We ran r2SCAN+rVV10 on B on S's site in Ge4SeS3 (space group P-1) (an ordered alloy, on the 2i site with 3 Ge neighbours at a mean 2.43 Å) (remark: this charge state isn't settled) and found that its Bader charge on B for defect charge state q = +3 is 0.47 e, its Bader charge on B for defect charge state q = +1 is 0.06 e, its Bader charge on B for defect charge state q = -1 is -0.59 e and its Bader charge on B for defect charge state q = -3 is -0.74 e.

We ran DFT (r2SCAN) on B in an interstitial position (B_i) in MgZn3Se4 (space group P-43m) (alloy with ordered site occupancies) and found that its Bader charge on B for defect charge state q = +3 is 0.84 e, its Bader charge on B for defect charge state q = +1 is 0.50 e, its Bader charge on B for defect charge state q = 0 is 0.21 e and its Bader charge on B for defect charge state q = -1 is 0.04 e.

We ran r2SCAN+rVV10 on B in an interstitial position (B_i) in BiSbTe3 (space group P2/m) (alloy with ordered site occupancies) and found that its Bader charge on B for defect charge state q = +3 is -0.07 e and its Bader charge on B for defect charge state q = +1 is -0.09 e.